Computed values

crystal, system, theory, remark, result
"clean, atomically flat CsCl-type IrAl(110) surface", surface cell area 101 Å², r2SCAN, -, percentage change in the first interlayer spacing on relaxation 1.0 %
"silicon (100) surface, 2×1 dimer reconstruction, with one hydrogen atom on each dimer atom", "reaction SiH3Me → SiH2Me* + H* (opening one of the surface's Si-Si bonds; SiH3Me = methylsilane), 1.18 nm² supercell", HSE06-D3(BJ)//r2SCAN+rVV10, r2SCAN+rVV10 missed its lab check on barriers, activation energy E_a referenced to the adsorbed state 2.23 eV; ΔE‡ relative to the separated reactants 1.87 eV